Calculated properties

interstitial O in amorphous InGaZnO4 (cooling rate of 270 × 10¹² K/s), site hosting a peroxo group at defect charge 0, one O having Zn neighbors at 1.94 and 1.98 Å, its partner Zn at 1.93 Å and In at 2.15 Å / HISS (remark: a learned potential made the glass; not checked against measurements, and a related check on crystals missed; one site in one model; includes a lasting rearrangement of the glass) / charge-state transition level (0/-2) under the CBM: 1.19 eV